Simulation summary

PBEsol gives orthorhombic Na$_2$Zn$_3$Cd$_5$P$_2$As$_4$ in #42 a formation energy of -0.1 eV per atom.
LDA gives trigonal Ta$_2$HfGe$_3$C$_6$ in #156 a N(E) within ~0.4 eV of E$_F$ of 0.307 states/eV per atom.
DD-PBE0 gives tetragonal CClN in #107 (pressurized to 2 GPa) a theoretical band gap of 8.6 eV.
r2SCAN+D3(BJ)-ATM gives CO2 in Pbcn (at 4.5 GPa) (remark: doubtful) a reciprocal of the direction-averaged inverse hole effective mass of 2.183 mₑ.